Simulation summary

Within transition-state theory on ωB97M-V//r2SCAN+rVV10, the reaction O-[C3H9Si]* + AlEt3 → O-AlEt2* + [C3H9Si]Et (AlEt3 = triethylaluminium) at a full inhibitor layer of (dimethylamino)trimethylsilane (bound by SiMe3(NMe2) + H* → SiC3H9* + C2H7N; 2.8 per nm²), less one molecule per cell, on amorphous SiO₂ surface with an OH density of 4.1 nm⁻² (1.45 nm² surface unit cell, gas-phase pressure of 10 Pa) (remark: not checked against measurements; one patch of a glass that a learned potential made; the slab has a lower form; with estimated vibrations) is found to have a log10 of the surface reaction rate constant relative to the adsorbed state, k in s⁻¹, T = 250 °C of -9.1.

An O atom (neighbours Zn at 1.98 Å (which has 4 O), In at 2.10 Å (6 O), In at 2.15 Å (6 O), In at 2.28 Å (6 O)) in amorphous 5:1:6 indium-gallium-zinc oxide (undefected host, quenched structure no. 3) was studied in LAK ΔSCF on r2SCAN geometries (remark: not checked against measurements; a learned potential made the glass), where its O 1s core-level binding energy shift relative to the O average in the defect-free film equals -0.22 eV.

Within B2GP-PLYP-D3(BJ)//ωB97X-D3(BJ), the gas-phase dissociation BH3(NMe3) → BH2(NMe3) + H (remark: not checked against measurements) is found to have a 0 K bond dissociation energy of 4.26 eV.

Within harmonic transition-state theory on r2SCAN+rVV10//rev-vdW-DF2, the H-transfer step from adsorbed CH₂ to the Co(0001) surface, CH₂* → CH* + H* (remark: the same calculation in rev-vdW-DF2 missed its lab check on barriers) is found to have a log10 k_fwd (s⁻¹) at 200 °C of 9.7, a log10 k_fwd (s⁻¹) at 300 °C of 10.3, a log10 k_fwd (s⁻¹) at 400 °C of 10.7 and a log10 kb (s⁻¹ per site, unit coverages) at 300 °C of 8.0.

Within DLPNO-CCSD(T)/CBS//B3LYP-D4 plus ωB97M-V/SMD solvation, the conversion of HF and SiH(OH)₂(OSiH₃) to SiH₃(OH) and SiHF(OH)₂ in an aqueous medium (solutes in molecular (undissociated) form, 1 M in pure water, implicit solvation only) (remark: checked against only a few measurements; the continuum hydrates HF too weakly) is found to have a G(products) − G(reactants) at 25 °C of -29.6 kJ/mol.

A S-on-O substitution in HfZrO₄ (space group Pc) (ordered alloy, lowest-energy configuration for each charge state) was studied in DD-r2SCAN (remark: not checked against measurements), where its relaxation volume of the defect with charge +2, electron chemical potential at the VBM equals 13.6 Å^3, its relaxation volume (charge state +2, electron reservoir at the CBM) equals 17.9 Å^3, its linear strain dependence of the formation energy under in-plane biaxial tension on (001), defect charge +2, Fermi level pinned at the valence band edge equals -242 meV/% and its ∂E_form/∂ε for [100] uniaxial loading with free lateral relaxation, tensile strain positive, charge +2, Fermi energy at the VBM equals -71 meV/%.

Within LAK on r2SCAN geometries, an In atom (bonded to 5 O; to 6 O without the defect; 2.47 Å from the defect) at an O vacancy (charge 0; the missing O was bonded to 3 In; nearest metals In at 1.5 Å, In at 2.1 Å, In at 2.5 Å, Zn at 2.8 Å and Zn at 3.3 Å) in amorphous 4:2:3 indium-gallium-zinc oxide (remark: such values missed their lab check, which had only other elements; a learned potential made the glass) is found to have a ¹¹⁵In quadrupolar coupling constant C_Q of 272 MHz.

An O atom (neighbours Zn at 1.91 Å (which has 4 O), Zn at 1.93 Å (5 O), In at 2.10 Å (5 O); 3.64 Å from the defect) at an O vacancy holding one H (charge +1; as H on metal; the missing O was bonded to 2 In, 1 Ga and 1 Zn; nearest metals In at 2.1 Å, Zn at 2.2 Å, Ga at 2.2 Å, In at 2.8 Å and Ga at 3.3 Å) in amorphous phase of InGaZnO₄ (3 K/ps quench) was studied in r2SCAN ΔSCF (remark: not checked against measurements; a learned potential made the glass; includes a lasting rearrangement of the glass; without the cell's charged background, about 0.2 eV higher per unit of positive charge), where its O 1s core-level binding energy shift relative to the O average in the defect-free film equals -1.18 eV.

Within r2SCAN, an excess chlorine atom in a-Ti₃₇Al₂₇C₃₆ (zero-point energy omitted, average of the model structures) (remark: not checked against measurements; for H in metallic glasses such barriers are mostly above the measured ones; a learned potential made the glass) is found to have an activation energy for permeation per atom relative to Cl₂ gas of 1.74 eV.

the gas-phase dissociation AlCl(OEt) → AlCl + OEt was studied in PBE0-D3(BJ)//ωB97X-D3(BJ) (remark: not checked against measurements; a structure keeps a stray imaginary mode), where its 0 K bond dissociation energy equals 2.73 eV.

Within ωB97M-V/C-PCM//B3LYP-D4, aqueous-phase scission of the silicon–oxygen bond in Si(OSiH₃)(OH)₂-OSiH₃ (a molecular model for SiO₂) by HF (1 further explicit water, etchant at 1 mol/L, an alternative to the lowest path found, associative path) (remark: this method missed its lab check) is found to have an overall free-energy barrier ΔG‡ (25 °C, largest climb from the reactants or any earlier minimum) of 93.2 kJ/mol.

substitutional Sn on an In site with added H near the amorphous HfO₂/amorphous In₂O₃ interface (d_int = 6.6 Å (in a-In₂O₃, from interface #1)) was studied in HSE06 (remark: one site in one model), where its net spin magnetic moment in charge state +2 equals 0.00 μB.

the elementary step (CH₃)₃CNH₂* → CH₃C(CH₂)(CH₃)NH₂* + H* at the N/Ti-terminated (100) surface of TiN was studied in r2SCAN+rVV10//rev-vdW-DF2 (remark: the same calculation in rev-vdW-DF2 missed its lab check), where its energy barrier for the surface reaction from the adsorbed initial state equals 1.35 eV and its ETS relative to the gas-phase reactant equals 0.14 eV.

Within HSE06 on r2SCAN geometries, the (111) ISF in GaSb (space group F-43m) (ε∥ = −2% (biaxial, in-plane, tension positive)) (remark: not checked against measurements) is found to have a planar fault energy of 33.6 mJ/m².

The reaction Ni* + 2 Cl* + Hhfac(g) → NiCl(hfac)(g) + HCl(g) at the added Ni atom (originally bonded to 4 Cl) on NiCl₂(10-14) + 1 NiCl₂ unit (1.44 nm^2 surface supercell) was studied in RPBE//r2SCAN+rVV10 (remark: r2SCAN+rVV10 missed its lab check on which materials etch; its electronic state is in doubt), where its ΔE_rxn per atom removed (overall reaction) equals 0.25 eV.

adsorbed SiCl₃ on Ni/Si-terminated NiSi(111) was studied in optB88-vdW//rev-vdW-DF2 (remark: the same calculation in rev-vdW-DF2 missed its lab check), where its E_f [HCl(g)/SiH₄(g)/H₂(g) reference] equals -3.69 eV.

Within ωB97X-D3(BJ), gaseous OsO3F⁻ (singlet, anion of: fluorotrioxoosmium) is found to have a vibrational zero-point energy of 0.301 eV, a lowest harmonic frequency of 198 cm⁻¹ and a largest harmonic wavenumber of 1016 cm⁻¹.

CHC(O)CCHCHC adsorbed on Rh(211) was studied in RPBE//rev-vdW-DF2 (remark: the same calculation in rev-vdW-DF2 missed its lab check), where its E_f [CH₄(g)/H₂O(g)/H₂(g) reference] equals 8.72 eV.

Interstitial B in beta-Si3N4 (space group P63/m) was studied in r2SCAN with HSE06 band edges (remark: a lower state may be missing; the guest may have taken a host atom's site; an unsure finite-size correction; the host's gap may be too narrow), where its ε(0/3-) − Ev equals 4.21 eV and its Ec − ε(0/3-) equals 1.55 eV.

the gas-phase reaction Zr(CH3)2Cp2 → Zr(CH2)Cp2 + CH4 was studied in ωB97M-V//PBE0-D3(BJ) (remark: not checked against measurements), where its molar reaction enthalpy at 298 K equals 153.9 kJ/mol.

fcc Al was studied in r2SCAN (remark: not checked against measurements), where its Al-s fraction of the projected DOS at the Fermi energy equals 30 %, its PDOS_Al-p(EF)/ΣPDOS(EF) equals 62 % and its Al d-orbital share of the PDOS at EF equals 7 %.

fluorine substituting for oxygen in amorphous gallium zinc oxide with Ga:Zn = 1:1 (in place of an O atom that had three Ga neighbors at 1.88, 1.88 and 1.97 Å, Fermi level at the bottom of the conduction band, with 1/2 F₂ and 1/2 O₂ as references) was studied in HISS (remark: a learned potential made the glass; not checked against measurements; one site in one model), where its formation energy at charge +1 equals 0.93 eV and its formation energy at charge -1 equals 0.42 eV.

gaseous Ir(SiH3)(CO)3 (name: tricarbonyl(silyl)iridium) was studied in ωB97M-V//ωB97X-D3(BJ), where its fraction of the relaxed anion's excess-electron orbital outside the occupied free-atom shells equals 7 % and its root-mean-square radius of the excess electron's orbital at the optimized anion geometry equals 2.3 angstrom.

The O atom (of those within 4 Å) whose 1s level changes most at an O vacancy holding one H (charge +1) in amorphous 3:1:2 indium-gallium-zinc oxide was studied in LAK ΔSCF on r2SCAN geometries (remark: not checked against measurements; a learned potential made the glass; some sites aren't minima in HSE06; some sites include a lasting rearrangement of the glass), where its 1σ width of the O 1s core-level shift (CLS) distribution for 19 sites equals 0.42 eV.